Calculated properties

We ran HSE06 on r2SCAN geometries on an In atom (bonded to 5 O; 3.99 Å from the defect) at interstitial H (charge +1; as a hydroxyl; nearest metals Ga at 2.4 Å, Zn at 2.4 Å, Zn at 2.5 Å, Zn at 2.8 Å and Ga at 2.9 Å) in amorphous InGaZnO4 (remark: such values missed their lab check, which had only other elements; a learned potential made the glass; the sign means little, as η is near 1) and found that its quadrupole coupling C_Q of ¹¹⁵In is -82 MHz.